Relaxed structures from a DFT study of interstitial H near the interface of amorphous La2O3 on amorphous SiO2

They can include metastable forms and reference structures, such as a clean host or a free molecule. Learned potentials proposed many of the starting structures, and made any amorphous part.

A periodic cell (HLa36O124Si35, charge +1), relaxed in r2SCAN:
196
Lattice="11 0 0 0 11 0 0 0 26.0342" pbc="T T T"
O 4.614 5.778 0.149
La 4.94 10.441 0.069
Si 1.321 3.916 0.237
O 5.78 8.101 0.283
O 0.849 8.231 0.321
La 1.347 0.807 0.437
La 8.574 3.003 0.64
O 7.402 10.877 0.575
O 9.958 0.477 0.744
La 10.198 6.536 0.826
O 2.723 3.433 0.968
O 0.058 3.364 1.113
O 3.044 10.382 1.062
O 6.078 3.239 1.355
La 2.698 7.033 1.357
O 8.655 5.072 2.07
La 7.263 9.068 2.542
O 5.378 10.615 2.464
La 6.298 5.448 2.551
O 0.616 6.054 2.604
O 9.566 8.493 2.6
O 1.259 0.839 2.803
O 8.616 2.157 2.781
O 4.037 6.005 2.954
La 10.076 0.09 3.216
O 2.475 8.289 3.347
La 6.383 1.674 3.388
La 3.18 3.886 3.478
La 3.134 10.565 3.461
La 10.231 3.911 3.583
O 5.731 3.923 4.042
O 6.482 7.48 4.036
La 0.28 7.732 4.16
O 7.969 10.352 4.387
O 3.633 1.866 4.525
H 8.756 6.086 4.617
O 1.263 3.785 4.801
O 10.297 1.837 4.879
La 4.021 7.369 5.045
O 0.46 10.038 4.988
O 9.484 5.884 5.225
La 1.428 1.553 5.613
O 6.665 1.833 5.641
O 3.708 5.131 5.709
O 3.417 9.873 5.883
La 7.554 8.463 6.128
O 1.679 7.338 6.155
La 8.654 1.02 6.337
La 5.303 3.504 6.343
La 1.678 5.064 6.879
O 5.474 7.96 6.978
La 1.42 9.49 7.084
O 1.695 2.682 7.623
O 7.504 10.311 7.57
O 8.875 3.014 7.686
La 4.959 10.354 7.744
O 10.649 0.268 7.779
O 8.979 7.843 7.849
La 8.836 5.497 7.963
O 6.411 4.83 8.055
O 5.142 1.874 8.296
O 0.007 5.09 8.59
O 2.805 10.504 8.643
O 3.032 5.174 8.855
La 10.708 2.527 9.071
La 4.929 6.593 9.071
La 9.383 9.82 9.182
La 7.126 2.783 9.298
La 3.213 2.494 9.438
O 5.057 9.007 9.753
O 8.949 1.279 10.104
O 8.522 4.556 10.166
La 1.297 5.76 10.498
O 0.289 8.807 10.488
O 1.214 3.446 10.725
La 2.737 9.711 10.849
O 2.643 1.046 11.138
O 6.156 6.518 11.134
O 3.195 7.111 11.097
O 8.502 9.743 11.395
O 4.164 3.688 11.495
O 6.529 2.291 11.584
La 6.357 8.802 11.664
La 8.049 5.31 12.189
La 8.536 1.063 12.299
Si 5.383 3.085 12.4
O 4.829 10.447 12.413
O 10.637 6.194 12.614
La 10.324 8.715 12.63
La 2.004 2.497 12.691
La 4.273 6.029 12.802
O 0.006 1.363 13.049
O 1.917 5.004 13.135
O 1.578 9.613 13.098
O 5.994 4.364 13.176
O 8.838 3.287 13.264
O 4.619 2.008 13.399
O 8.185 7.614 13.356
Si 4.75 0.395 13.692
Si 0.552 5.569 13.805
O 5.678 7.675 13.867
O 9.527 10.582 14.067
O 3.363 0.133 14.5
Si 10.613 0.694 14.487
Si 2.082 10.126 14.53
O 6.135 0.244 14.575
Si 7.125 7.713 14.59
Si 9.464 3.414 14.738
O 10.762 4.422 14.66
O 0.945 6.784 14.866
O 0.908 0.03 15.242
O 9.958 1.968 15.321
O 3.506 6.264 15.405
O 2.543 8.819 15.387
O 7.312 9.065 15.479
O 7.418 6.492 15.624
O 8.293 4.023 15.705
Si 2.218 7.285 15.73
Si 6.691 10.48 15.909
O 5.633 4.691 16.167
Si 7.233 5.071 16.342
Si 4.219 5.333 16.596
O 7.803 0.365 16.692
O 5.421 10.295 16.899
O 3.103 4.211 16.951
O 2.051 7.23 17.341
O 0.903 2.873 17.74
O 7.57 5.144 17.938
O 4.447 6.334 17.85
Si 8.237 1.127 18.047
O 9.844 1.308 18.17
O 7.515 2.572 18.171
Si 2.327 3.494 18.181
Si 3.305 7.375 18.379
O 3.879 8.863 18.443
Si 5.132 9.866 18.424
O 3.313 2.321 18.684
Si 10.7 2.541 18.783
Si 8.076 3.926 18.878
O 9.696 3.81 18.952
O 6.474 9.139 19.026
O 4.74 0.171 19.306
O 7.771 0.34 19.372
O 1.918 4.545 19.355
Si 3.691 1.264 19.843
O 2.835 6.941 19.837
Si 7.544 9.885 19.997
O 0.341 2.192 20.24
O 9.004 9.206 20.228
O 2.366 0.512 20.389
O 7.494 4.07 20.382
Si 2.457 5.529 20.513
Si 1.023 1.029 21.147
O 4.339 2.144 21.052
O 3.793 4.813 21.068
O 0.316 8.244 21.203
O 10.947 10.839 21.218
Si 10.207 9.416 21.32
O 6.757 10.04 21.396
O 1.419 5.923 21.707
Si 4.313 3.531 21.876
Si 7.36 3.81 21.961
Si 1.294 7.469 22.242
O 2.84 8.024 22.276
O 7.938 2.344 22.399
O 5.793 3.853 22.412
O 1.498 1.606 22.595
O 8.082 4.995 22.779
O 9.486 9.371 22.757
Si 6.247 10.028 22.891
O 3.372 3.39 23.201
O 4.703 9.625 23.153
O 6.33 0.506 23.545
Si 3.832 8.294 23.502
O 0.766 7.737 23.749
Si 7.507 1.618 23.794
Si 2.352 2.244 23.819
O 7.119 8.986 23.768
O 4.869 7.12 23.892
Si 8.705 8.681 23.956
O 8.957 7.106 24.06
Si 8.286 5.632 24.246
O 8.754 0.842 24.503
O 0.967 10.326 24.683
O 3.325 1.385 24.794
O 6.93 2.695 24.818
O 1.302 2.989 24.843
O 2.986 8.578 24.869
Si 1.288 8.804 24.923
O 6.861 5.892 25.023
O 9.23 4.834 25.236
Si 5.549 6.813 25.361
O 9.145 9.31 25.379
La 4.806 3.497 25.587
Si 8.819 10.854 25.842
O 1.302 5.485 25.996

A periodic cell (HLa36O124Si35, charge -1), relaxed in r2SCAN:
196
Lattice="11 0 0 0 11 0 0 0 26.0342" pbc="T T T"
Si 1.29 3.891 0.218
O 5.695 8.099 0.151
O 0.89 8.191 0.286
La 1.26 0.781 0.423
O 7.322 10.897 0.491
La 8.514 3.01 0.741
O 9.881 0.454 0.756
La 10.171 6.533 0.836
O 2.713 3.491 0.954
O 2.966 10.35 0.983
O 0.059 3.259 1.077
O 6.115 3.291 1.415
La 2.688 6.899 1.369
O 8.732 5.022 2.085
La 7.185 9.067 2.436
O 5.322 10.584 2.353
O 0.645 6.005 2.569
O 9.486 8.384 2.568
O 1.185 0.71 2.754
O 8.582 2.112 2.866
O 4.195 5.95 2.898
La 6.589 5.447 3.03
La 10.015 0.04 3.248
La 3.319 3.826 3.44
O 2.452 8.188 3.352
La 3.108 10.49 3.362
La 6.316 1.547 3.482
La 10.326 3.836 3.627
O 6.299 7.695 4.024
O 5.65 3.753 4.079
La 0.25 7.65 4.167
O 3.651 1.681 4.254
O 7.852 10.387 4.289
O 1.411 3.638 4.738
O 10.368 1.776 4.922
La 3.987 7.33 5.025
O 0.292 9.917 4.998
H 9.316 5.681 5.351
O 10.315 5.599 5.468
La 1.538 1.476 5.58
O 3.752 5.099 5.743
O 6.536 1.708 5.758
O 3.247 10.097 5.881
La 7.434 8.478 6.065
O 1.759 7.338 6.153
La 8.631 1.05 6.337
La 5.549 3.692 6.391
La 1.573 5.044 6.765
O 5.357 8.059 6.974
La 1.353 9.448 7.074
O 1.665 2.663 7.608
O 7.493 10.347 7.602
O 8.775 2.988 7.734
La 4.914 10.455 7.705
O 10.587 0.246 7.829
O 8.932 7.847 7.811
La 8.802 5.531 7.982
O 6.338 4.886 8.349
O 5.119 1.918 8.361
O 10.997 5.085 8.581
O 2.783 10.299 8.653
O 2.965 5.242 8.873
La 10.691 2.548 9.063
La 4.879 6.678 9.07
La 9.303 9.811 9.147
La 3.226 2.738 9.386
La 7.099 2.786 9.378
O 5.117 9.092 9.789
O 8.967 1.296 10.162
O 8.57 4.529 10.238
La 1.226 5.872 10.43
O 0.259 8.662 10.524
O 1.182 3.531 10.72
La 2.777 9.754 10.848
O 2.64 1.132 11.026
O 3.201 7.178 11.091
O 6.143 6.565 11.181
O 8.511 9.76 11.427
O 4.196 3.731 11.537
O 6.539 2.289 11.683
La 6.357 8.845 11.678
La 8.053 5.325 12.197
La 8.566 1.073 12.323
O 4.793 10.486 12.434
Si 5.39 3.111 12.462
La 1.999 2.534 12.611
La 10.33 8.712 12.624
O 10.628 6.195 12.653
La 4.275 6.061 12.763
O 0.039 1.367 13.09
O 1.585 9.651 13.118
O 6.002 4.388 13.238
O 1.94 5.03 13.151
O 8.873 3.305 13.29
O 4.589 2.039 13.446
O 8.187 7.628 13.381
Si 4.736 0.424 13.715
Si 0.572 5.574 13.814
O 5.667 7.706 13.903
O 9.542 10.595 14.109
Si 10.635 0.7 14.52
O 3.377 0.138 14.56
O 6.14 0.264 14.572
Si 7.121 7.731 14.6
Si 2.09 10.137 14.555
O 10.807 4.423 14.693
Si 9.502 3.428 14.755
O 0.959 6.788 14.887
O 0.917 0.024 15.293
O 9.983 1.982 15.354
O 3.529 6.261 15.408
O 2.557 8.819 15.4
O 7.322 9.081 15.498
O 7.415 6.516 15.648
O 8.335 4.052 15.723
Si 2.24 7.283 15.732
Si 6.705 10.502 15.898
O 5.666 4.676 16.186
Si 7.26 5.087 16.347
Si 4.249 5.328 16.585
O 7.823 0.398 16.661
O 5.442 10.329 16.904
O 3.134 4.205 16.951
O 2.08 7.218 17.346
O 0.943 2.842 17.743
O 4.486 6.33 17.838
O 7.609 5.171 17.944
Si 8.258 1.151 18.015
O 7.553 2.602 18.144
O 9.865 1.306 18.169
Si 2.356 3.491 18.179
Si 3.341 7.363 18.37
O 3.904 8.857 18.424
Si 5.148 9.87 18.417
O 3.348 2.333 18.702
Si 10.73 2.531 18.782
O 9.742 3.816 18.927
Si 8.121 3.945 18.865
O 6.488 9.142 19.019
O 4.742 0.161 19.309
O 7.761 0.363 19.325
O 1.919 4.553 19.332
O 2.893 6.918 19.829
Si 3.698 1.255 19.853
Si 7.556 9.917 19.973
O 0.347 2.18 20.248
O 9.016 9.243 20.193
O 2.361 0.501 20.361
O 7.551 4.078 20.368
Si 2.473 5.517 20.503
O 4.347 2.108 21.072
O 3.782 4.763 21.059
Si 1.037 1.018 21.158
O 0.278 8.222 21.163
O 10.959 10.828 21.244
Si 10.195 9.412 21.319
O 6.786 10.11 21.366
O 1.43 5.93 21.679
Si 4.33 3.504 21.89
Si 7.391 3.821 21.949
Si 1.279 7.48 22.206
O 2.793 8.105 22.175
O 7.969 2.362 22.391
O 5.819 3.858 22.355
O 1.545 1.595 22.584
O 9.454 9.329 22.736
O 8.095 5.01 22.765
Si 6.224 10.113 22.845
O 4.665 9.724 23.007
O 3.414 3.365 23.22
Si 3.816 8.38 23.378
O 6.3 0.587 23.494
O 4.89 7.227 23.699
O 0.764 7.722 23.712
O 7.074 9.073 23.738
Si 7.508 1.656 23.794
Si 2.391 2.22 23.836
Si 8.64 8.696 23.951
O 8.835 7.118 24.076
Si 8.194 5.628 24.26
O 8.742 0.827 24.459
O 0.896 10.3 24.65
O 3.335 1.337 24.801
O 6.947 2.733 24.815
O 1.315 2.959 24.824
O 2.989 8.645 24.753
O 6.712 5.839 24.931
Si 1.291 8.795 24.895
Si 5.429 6.833 25.217
O 9.127 4.856 25.271
O 9.1 9.316 25.367
La 4.847 3.569 25.699
Si 8.762 10.864 25.816
O 4.343 5.839 25.862
O 1.194 5.448 25.951
La 4.856 10.448 26.022

A periodic cell (HLa36O124Si35, net moment 1 μB), relaxed in r2SCAN:
196
Lattice="11 0 0 0 11 0 0 0 26.0342" pbc="T T T"
La 4.758 10.384 0.037
Si 1.311 3.861 0.056
O 5.566 8.102 0.104
O 0.836 8.129 0.325
La 1.222 0.803 0.436
O 7.286 10.925 0.629
O 9.866 0.392 0.838
La 8.693 2.944 0.794
O 2.685 3.371 0.848
O 0.068 3.201 0.856
La 10.22 6.386 0.955
O 2.862 10.314 1.074
La 2.754 6.989 1.304
O 6.038 3.229 1.592
O 8.855 4.842 2.241
La 7.232 8.843 2.321
O 5.24 10.412 2.408
O 0.944 5.935 2.623
O 9.547 8.352 2.711
O 1.195 0.839 2.837
La 6.543 5.332 2.845
O 8.538 1.994 2.9
O 4.118 5.73 2.858
La 6.37 1.318 3.195
La 2.682 3.944 3.293
La 10.015 10.95 3.315
O 2.623 8.174 3.364
La 2.947 10.461 3.437
O 6.367 7.521 4.017
O 3.734 1.893 4.184
La 0.281 7.525 4.22
La 9.674 3.905 4.262
O 7.838 10.326 4.354
O 7.294 4.457 4.84
H 4.35 1.658 4.906
O 1.072 3.618 4.854
La 4.066 7.169 4.922
O 0.479 9.838 4.879
O 10.114 1.603 5.078
O 6.167 1.639 5.47
O 3.706 4.907 5.536
La 1.28 1.434 5.739
O 10.217 5.766 5.681
La 7.477 8.544 5.971
O 1.898 7.324 6.086
O 3.028 10.653 6.118
La 8.275 1.107 6.327
La 5.599 3.778 6.293
La 1.513 5.086 6.751
O 5.333 8.197 6.813
La 1.327 9.35 7.119
O 7.396 10.358 7.519
O 8.696 3.101 7.593
O 1.609 2.73 7.659
O 9.022 7.995 7.703
O 10.68 0.242 7.812
La 8.895 5.649 7.759
La 4.885 10.431 7.754
O 6.348 5.088 8.12
O 5.202 2.095 8.253
O 10.981 5.167 8.581
O 2.954 9.371 8.674
O 2.963 5.336 8.849
La 10.649 2.641 9.045
La 4.839 6.886 9.066
La 9.272 9.896 9.121
La 3.268 2.908 9.307
La 7.096 3.022 9.368
O 5.457 9.118 9.738
O 8.912 1.37 10.06
O 8.585 4.652 10.168
La 1.228 5.94 10.435
O 0.263 8.742 10.548
O 1.187 3.583 10.657
O 2.605 1.122 10.754
La 2.652 9.705 10.9
O 3.216 7.248 11.133
O 6.116 6.584 11.189
O 8.532 9.819 11.421
O 4.207 3.729 11.499
O 6.55 2.315 11.631
La 6.382 8.877 11.742
La 8.062 5.373 12.181
La 8.578 1.126 12.266
Si 5.399 3.111 12.434
O 4.713 10.463 12.433
La 2.029 2.508 12.483
O 10.66 6.229 12.622
La 10.302 8.748 12.654
La 4.293 6.069 12.788
O 0.079 1.406 13.065
O 1.938 5 13.128
O 6.007 4.385 13.212
O 1.554 9.669 13.15
O 8.878 3.347 13.256
O 4.588 2.023 13.388
O 8.193 7.62 13.38
Si 4.707 0.412 13.711
Si 0.586 5.587 13.796
O 5.686 7.679 13.945
O 9.532 10.662 14.057
Si 10.637 0.748 14.495
O 3.344 0.175 14.562
O 6.111 0.236 14.557
Si 7.145 7.722 14.626
Si 2.066 10.162 14.587
Si 9.491 3.468 14.735
O 10.777 4.482 14.685
O 0.99 6.806 14.858
O 0.884 0.049 15.3
O 9.981 2.023 15.319
O 3.539 6.292 15.413
O 2.543 8.849 15.429
O 7.376 9.1 15.465
O 8.314 4.054 15.709
O 7.463 6.532 15.687
Si 2.245 7.302 15.743
Si 6.702 10.489 15.888
O 5.673 4.714 16.188
Si 7.27 5.097 16.372
Si 4.254 5.357 16.596
O 7.79 0.414 16.654
O 3.133 4.238 16.95
O 5.447 10.237 16.881
O 2.077 7.221 17.357
O 0.97 2.828 17.728
O 4.489 6.352 17.853
Si 8.261 1.14 18.013
O 7.623 5.154 17.968
O 9.873 1.292 18.129
O 7.564 2.592 18.163
Si 2.369 3.501 18.174
Si 3.331 7.365 18.396
Si 5.149 9.847 18.413
O 3.883 8.862 18.464
O 3.386 2.359 18.679
Si 10.751 2.505 18.754
O 9.777 3.799 18.9
Si 8.156 3.926 18.88
O 6.473 9.135 19.063
O 4.781 0.184 19.246
O 7.79 0.342 19.325
O 1.926 4.539 19.349
Si 3.733 1.26 19.808
O 2.892 6.9 19.854
Si 7.519 9.932 20.022
O 0.356 2.131 20.221
O 2.396 0.482 20.284
O 8.951 9.228 20.303
O 7.643 4.037 20.405
Si 2.474 5.497 20.529
O 4.392 2.092 21.039
Si 1.073 0.965 21.102
O 3.771 4.735 21.103
O 0.197 8.166 21.215
O -0.001 10.774 21.223
Si 10.169 9.402 21.38
O 6.712 10.199 21.39
O 1.435 5.913 21.71
Si 4.384 3.474 21.879
Si 7.448 3.788 21.982
Si 1.237 7.455 22.236
O 2.724 8.146 22.201
O 5.867 3.86 22.338
O 1.623 1.513 22.527
O 7.965 2.317 22.471
O 8.175 4.947 22.821
O 9.48 9.4 22.833
Si 6.192 10.11 22.885
O 4.636 9.713 23.082
O 3.532 3.252 23.242
Si 3.752 8.379 23.407
O 6.291 0.555 23.61
O 4.781 7.178 23.7
O 0.73 7.689 23.75
O 7.055 9.017 23.701
Si 2.441 2.136 23.786
Si 7.494 1.641 23.881
Si 8.623 8.691 23.982
O 8.866 7.117 24.059
Si 8.212 5.641 24.285
O 8.724 0.824 24.574
O 1.348 2.958 24.672
O 0.813 10.268 24.727
O 3.3 1.242 24.822
O 2.928 8.638 24.797
O 6.96 2.725 24.917
O 6.697 5.862 24.857
Si 1.22 8.761 24.936
Si 5.402 6.801 25.186
O 9.087 4.895 25.374
O 8.972 9.289 25.448
La 4.848 3.505 25.728
O 1.258 5.436 25.913
O 4.395 5.764 25.902
Si 8.712 10.842 25.909

A periodic cell (HLa36O124Si35, net moment 1 μB), relaxed in r2SCAN:
196
Lattice="11 0 0 0 11 0 0 0 26.0342" pbc="T T T"
La 4.855 10.409 0.029
Si 1.335 3.859 0.081
O 5.653 8.135 0.119
O 0.886 8.151 0.341
La 1.304 0.81 0.468
O 7.375 10.863 0.597
La 8.741 2.933 0.723
O 9.956 0.363 0.799
O 2.731 3.369 0.834
O 0.118 3.185 0.911
La 10.194 6.455 0.934
O 2.975 10.392 1.089
La 2.728 6.926 1.378
O 6.077 3.207 1.529
O 8.825 4.84 2.197
La 7.241 8.853 2.37
O 5.365 10.481 2.418
O 0.82 6.041 2.604
O 9.562 8.387 2.682
O 8.622 1.948 2.795
La 6.507 5.28 2.8
O 1.29 0.864 2.946
O 4.112 5.669 2.936
La 6.418 1.445 3.231
La 2.819 3.71 3.325
La 10.036 10.932 3.281
O 2.659 8.204 3.399
La 3.126 10.535 3.46
O 4.091 2.007 4.103
La 9.724 3.842 4.145
O 6.399 7.434 4.091
La 0.232 7.526 4.244
O 7.908 10.316 4.421
O 7.076 3.841 4.603
O 1.094 3.559 4.852
La 4.039 7.133 4.948
O 10.08 1.611 5.041
O 0.342 9.826 4.978
H 5.018 1.215 5.307
O 3.692 4.875 5.632
O 10.096 5.695 5.632
O 5.904 1.089 5.741
La 1.214 1.391 5.767
La 7.427 8.561 6.027
O 3.013 10.591 5.982
O 1.858 7.301 6.145
La 5.459 3.602 6.265
La 8.375 1.022 6.395
La 1.49 5.031 6.751
O 5.259 8.19 6.871
La 1.296 9.358 7.091
O 8.649 3.053 7.594
O 7.404 10.341 7.647
O 10.493 0.291 7.712
O 1.541 2.695 7.7
La 8.862 5.612 7.744
O 8.959 7.949 7.718
La 4.837 10.489 7.707
O 6.316 5.02 8.007
O 5.114 2.094 8.286
O 10.948 5.146 8.571
O 2.737 10.019 8.68
O 2.934 5.3 8.854
La 4.836 6.767 9.035
La 10.58 2.683 9.102
La 9.289 9.847 9.142
La 3.179 2.849 9.384
La 7.046 2.991 9.354
O 5.141 9.089 9.785
O 8.872 1.367 10.095
O 8.56 4.612 10.138
La 1.187 5.962 10.435
O 0.185 8.632 10.504
O 1.136 3.588 10.706
La 2.776 9.757 10.895
O 2.629 1.169 10.956
O 6.114 6.555 11.114
O 3.172 7.222 11.093
O 8.487 9.796 11.402
O 4.168 3.772 11.525
O 6.516 2.362 11.63
La 6.35 8.843 11.677
La 8.043 5.353 12.159
La 8.509 1.106 12.281
Si 5.369 3.149 12.445
O 4.807 10.511 12.427
La 1.974 2.549 12.586
O 10.633 6.224 12.638
La 10.293 8.733 12.628
La 4.246 6.078 12.77
O 0.008 1.393 13.033
O 1.931 5.043 13.148
O 1.553 9.661 13.109
O 8.851 3.344 13.245
O 5.986 4.425 13.216
O 4.582 2.062 13.416
O 8.173 7.602 13.352
Si 4.727 0.449 13.712
Si 0.565 5.598 13.813
O 5.666 7.693 13.882
O 9.507 10.631 14.055
O 3.345 0.167 14.519
Si 10.601 0.733 14.47
Si 2.058 10.164 14.543
O 6.114 0.298 14.588
Si 7.118 7.725 14.588
Si 9.47 3.459 14.722
O 10.779 4.448 14.669
O 0.953 6.805 14.89
O 0.881 0.065 15.25
O 9.945 2.007 15.303
O 3.523 6.308 15.409
O 2.521 8.856 15.402
O 7.339 9.105 15.422
O 8.303 4.073 15.69
O 7.414 6.543 15.667
Si 2.226 7.316 15.744
Si 6.699 10.497 15.888
O 5.652 4.714 16.182
Si 7.248 5.104 16.357
Si 4.239 5.37 16.59
O 7.809 0.377 16.674
O 3.115 4.257 16.947
O 5.441 10.247 16.877
O 2.075 7.253 17.359
O 0.964 2.851 17.731
O 4.482 6.366 17.845
Si 8.273 1.133 18.019
O 7.607 5.15 17.952
O 9.883 1.3 18.127
O 7.564 2.582 18.143
Si 2.369 3.511 18.177
Si 3.331 7.383 18.397
Si 5.163 9.859 18.414
O 3.897 8.875 18.477
O 3.391 2.362 18.658
Si 10.747 2.52 18.757
O 9.759 3.804 18.905
Si 8.137 3.921 18.867
O 6.5 9.148 19.037
O 4.8 0.197 19.25
O 7.817 0.35 19.347
O 1.942 4.538 19.366
Si 3.743 1.274 19.798
O 2.884 6.915 19.85
Si 7.554 9.919 20.008
O 0.36 2.149 20.221
O 2.406 0.5 20.278
O 8.993 9.213 20.264
O 7.604 4.019 20.389
Si 2.493 5.51 20.535
O 4.392 2.117 21.026
Si 1.082 0.98 21.095
O 3.814 4.77 21.088
O 0.258 8.175 21.21
O 0.016 10.781 21.192
Si 10.209 9.397 21.346
O 6.751 10.146 21.384
O 1.462 5.914 21.727
Si 4.386 3.494 21.873
Si 7.445 3.766 21.971
O 2.784 8.113 22.228
Si 1.279 7.461 22.252
O 7.979 2.294 22.442
O 5.87 3.838 22.364
O 1.62 1.524 22.525
O 8.184 4.926 22.797
O 9.511 9.394 22.793
Si 6.244 10.063 22.883
O 4.692 9.669 23.099
O 3.499 3.294 23.217
Si 3.801 8.347 23.445
O 6.343 0.511 23.6
O 7.112 8.976 23.698
Si 2.439 2.154 23.781
O 4.81 7.137 23.766
O 0.767 7.72 23.76
Si 7.537 1.608 23.858
Si 8.687 8.662 23.949
O 8.932 7.089 24.006
Si 8.26 5.625 24.257
O 8.78 0.81 24.551
O 1.347 2.952 24.692
O 0.895 10.294 24.744
O 3.341 1.278 24.795
O 2.978 8.637 24.825
O 6.991 2.693 24.887
O 6.763 5.867 24.869
Si 1.277 8.78 24.954
Si 5.477 6.807 25.246
O 9.153 4.875 25.328
O 9.077 9.258 25.403
La 4.875 3.504 25.671
O 1.278 5.433 25.938
Si 8.799 10.806 25.878
O 4.51 5.771 26.023

A periodic cell (HLa36O124Si35, charge +1), relaxed in r2SCAN:
196
Lattice="11 0 0 0 11 0 0 0 26.0342" pbc="T T T"
La 4.888 10.469 0.02
Si 1.388 3.905 0.059
O 4.594 5.803 0.054
O 5.751 8.128 0.276
O 0.937 8.212 0.346
La 1.345 0.863 0.481
O 7.415 10.874 0.598
La 8.765 3.016 0.705
O 9.988 0.444 0.806
O 2.765 3.361 0.806
O 0.149 3.329 0.937
La 10.341 6.455 0.864
O 3.023 10.447 1.094
La 2.817 7.076 1.392
O 6.096 3.302 1.467
O 8.767 5.009 2.159
O 5.389 10.61 2.406
La 7.21 8.998 2.467
O 0.906 6.128 2.57
O 9.489 8.39 2.603
O 8.611 2.056 2.781
La 6.438 5.333 2.754
O 4.086 5.725 2.948
O 1.292 0.903 2.978
La 6.348 1.649 3.192
La 10.031 0.011 3.278
La 2.679 3.844 3.284
O 2.771 8.32 3.399
La 3.18 10.625 3.489
O 6.393 7.46 4.016
O 4.097 2.273 4.078
La 9.612 3.894 4.182
La 0.14 7.549 4.223
O 7.821 10.289 4.424
O 6.899 3.891 4.476
O 0.973 3.666 4.855
O 0.213 9.802 4.946
O 10.072 1.647 5.023
La 4.012 7.133 4.975
H 6.546 0.205 5.25
O 3.602 4.88 5.642
O 9.915 5.798 5.596
O 6.156 1.012 5.664
La 1.22 1.491 5.765
O 2.938 10.686 5.977
La 5.264 3.398 6.116
O 1.787 7.323 6.064
La 7.452 8.488 6.092
La 8.571 0.972 6.565
La 1.436 5.095 6.779
O 5.275 8.169 6.843
La 1.274 9.393 7.064
O 8.697 3.075 7.557
O 7.406 10.26 7.636
O 10.563 0.184 7.706
O 1.489 2.758 7.716
La 4.845 10.475 7.723
La 8.785 5.582 7.78
O 8.901 7.897 7.838
O 6.247 4.911 8.017
O 5.031 1.996 8.19
O 10.906 5.206 8.601
O 2.775 9.853 8.663
O 2.893 5.372 8.842
La 4.833 6.757 9.048
La 10.558 2.801 9.22
La 9.318 9.768 9.217
La 6.985 2.959 9.269
La 3.166 2.914 9.367
O 5.183 9.104 9.78
O 8.853 1.333 10.026
O 8.573 4.498 10.122
La 1.178 6.058 10.456
O 0.151 8.587 10.531
O 1.154 3.654 10.726
O 2.62 1.202 10.89
La 2.806 9.781 10.898
O 6.138 6.551 11.094
O 3.197 7.253 11.121
O 8.494 9.796 11.432
O 4.165 3.795 11.502
O 6.51 2.387 11.569
La 6.355 8.836 11.689
La 8.039 5.34 12.132
La 8.503 1.128 12.241
Si 5.374 3.166 12.408
O 4.817 10.526 12.419
La 1.997 2.565 12.583
O 10.652 6.235 12.63
La 10.287 8.736 12.691
La 4.245 6.084 12.8
O 0.005 1.445 13.006
O 1.556 9.695 13.086
O 8.836 3.355 13.239
O 5.994 4.434 13.187
O 1.94 5.046 13.184
O 4.595 2.076 13.38
O 8.179 7.584 13.358
Si 4.737 0.469 13.704
Si 0.567 5.613 13.823
O 5.675 7.695 13.883
O 9.504 10.678 14.026
Si 10.599 0.779 14.445
O 3.342 0.203 14.495
Si 2.057 10.199 14.525
O 6.114 0.322 14.59
Si 7.126 7.733 14.595
Si 9.452 3.484 14.72
O 10.752 4.484 14.673
O 0.947 6.84 14.884
O 0.878 0.105 15.219
O 9.945 2.037 15.293
O 3.516 6.349 15.41
O 2.513 8.894 15.386
O 7.354 9.134 15.392
O 8.279 4.089 15.684
O 7.416 6.574 15.695
Si 2.219 7.356 15.743
Si 6.71 10.517 15.884
O 5.639 4.752 16.173
Si 7.237 5.125 16.364
Si 4.231 5.411 16.594
O 7.817 0.4 16.673
O 5.461 10.248 16.879
O 3.106 4.301 16.951
O 2.072 7.304 17.358
O 0.956 2.908 17.733
O 4.475 6.407 17.848
Si 8.284 1.149 18.023
O 7.59 5.158 17.958
O 9.892 1.338 18.119
O 7.557 2.589 18.171
Si 2.371 3.543 18.178
Si 3.326 7.427 18.398
Si 5.18 9.882 18.422
O 3.901 8.915 18.492
O 3.392 2.381 18.634
Si 10.746 2.558 18.76
O 9.743 3.828 18.933
Si 8.122 3.938 18.882
O 6.509 9.16 19.052
O 4.829 0.233 19.246
O 7.854 0.345 19.347
O 1.967 4.553 19.391
Si 3.761 1.308 19.78
O 2.871 6.955 19.85
Si 7.588 9.916 20.007
O 0.377 2.183 20.215
O 2.431 0.531 20.275
O 9.025 9.201 20.259
O 7.573 4.062 20.401
Si 2.515 5.544 20.541
O 4.404 2.167 21.005
Si 1.098 1.008 21.076
O 3.857 4.832 21.092
O 0.324 8.213 21.225
O 0.034 10.808 21.155
Si 10.248 9.416 21.327
O 6.805 10.147 21.4
O 1.498 5.94 21.751
Si 4.39 3.532 21.864
Si 7.438 3.82 21.983
Si 1.337 7.49 22.265
O 2.865 8.099 22.265
O 5.866 3.849 22.413
O 1.62 1.535 22.522
O 8.018 2.368 22.461
O 8.14 5.014 22.8
O 9.554 9.438 22.779
Si 6.3 10.099 22.896
O 4.75 9.698 23.132
O 3.477 3.333 23.195
Si 3.872 8.368 23.478
O 6.384 0.56 23.592
O 7.167 9.036 23.75
Si 2.441 2.175 23.765
O 0.825 7.777 23.773
Si 7.574 1.658 23.861
O 4.911 7.192 23.851
O 8.998 7.145 24.017
Si 8.752 8.722 23.954
Si 8.325 5.683 24.257
O 8.813 0.863 24.562
O 1.348 2.965 24.696
O 3.37 1.319 24.78
O 0.972 10.355 24.756
O 7.019 2.732 24.901
O 3.044 8.67 24.857
O 6.888 5.951 25.008
Si 1.337 8.837 24.957
O 9.259 4.903 25.272
Si 5.559 6.85 25.328
O 9.168 9.319 25.398
La 4.881 3.546 25.599
O 1.399 5.482 25.907
Si 8.843 10.853 25.884
